DFT results

Compound, Space group, System, Functional, Remark, Result, experiment
1T-ZrTe2, P-3m1, -1.6% uniaxial strain along [1-100], HSE06+D3(BJ), -, calculated band gap 0.00 eV, -
SOCl₂ (thionyl chloride), P2₁/c, -, HSE06+D3, -, calculated smallest direct gap 5.144 eV, -
TaIr3O8, R-3, -, rev-vdW-DF2, -, formation energy -1.41 eV per atom, -
LaFeO3, P4mm, -, rev-vdW-DF2, -, magnetic moment 0.00 μB per atom, "LaFeO3 (orthorhombic perovskite, Pnma): saturation moment per atom 0.0088 μB (single crystal, in a saturating field, weak ferromagnetic moment of canted antiferromagnet, bulk)"
NiPt₂Mg, P4/mmm, antiferromagnetic order between adjacent (100) planes, PBEsol+SOC, doubtful, calculated band gap 0.00 eV, -
Sn₃WS₄Se₄, Pm, -, vdW-DF-cx, -, density of states within about 0.4 eV of the Fermi level 0.228 states/eV per atom, -
SnAg₆SO₈, I4₁/amd, "biaxial ε∥ = +2%, (110) plane", r2SCAN meta-GGA, -, volume 14.8 Å³ per atom, -
TaP (tantalum phosphide), I4₁md, "+3% equibiaxial strain in (100), other strain components zero", MACE-MPA-0 (machine-learned potential), -, "energy relative to the unstrained cell 36.08 meV/atom; mean in-plane stress, positive in tension 11.37 GPa", -
AgPS, Pnma, under an applied pressure of 1 GPa, HSE06 hybrid DFT, -, longest distance from P to its first shell of neighbours 2.428 Å; change in volume -1.681 %, -
Ag₃AsO₄ (silver arsenate), P4̄3n, "biaxial ε∥ = -2%, (001) plane", WC, -, density of states within about 0.4 eV of the Fermi level 0.304 states/eV per atom, -
LiAgGa2Se4, I-4, -, MACE-MPA-0 (machine-learned potential), -, elastic constant C44 23.70 GPa; Poisson's ratio (Hill average) 0.310; longitudinal speed of sound in a polycrystal 3.567 km/s; transverse speed of sound in a polycrystal 1.871 km/s; elastic Debye temperature 213.0 K, -
Al₂NbZr₃C₂, P3̄m1, "P3̄m1 ordered phase, 17% dissimilar pairs", TPSS, doubtful: it includes the strain energy of another functional's geometry, energy relative to the P3m1 order -0.082 meV/atom, -